Crystal & System & Functional & Remark & Highest zone-center phonon [cm-1] \\
\hline
fluorite-type Sn$_{2}$Pt & (110)-plane biaxial strain: +2.4% & optB88-vdW & without LO-TO splitting & 130 \\